Computed values

| Compound | Symmetry | Case | Theory | Surface energy [J/m2] |
|---|---|---|---|---|
| Sc2Se | Pnma | (100) surface, 3.6 Å film | r²SCAN+D3(BJ)-ATM | 1.1 |